Calculated properties

Task: estimate the PBEsol on HSE06 geometries result for a silver dopant on a zinc site adjacent to a nitrogen dopant on an oxygen site in zinc monoxide (charge 0, spin 1, about C1 symmetry, nucleus: Zn with 3 O at 1.95 Å and 1 N at 2.08 Å, 2.08 Å from the atom with the most spin) (remark: the ground state is unsure).
Answer: quadrupole coupling eQVzz/h of ⁶⁷Zn 19.7 MHz and net spin on the atom (in its Voronoi cell) 0.059 electrons